YCo2P2 [P-3m1], Bi substituting for P, 1 in 12 by HISS -> density of states within about 0.4 eV of the Fermi level 0.377 states/eV per atom
AuCu2Sn3 [P-3m1], Al substituting for Sn (site 2 of 3), 1 in 18 by PBEsol -> density of states within about 0.4 eV of the Fermi level 0.329 states/eV per atom
neptunium [#129] by PBEsol -> density of states within about 0.4 eV of the Fermi level 2.492 states/eV per atom
BaIrNiZn [R3m] by HSE06 -> density of states within about 0.4 eV of the Fermi level 0.394 states/eV per atom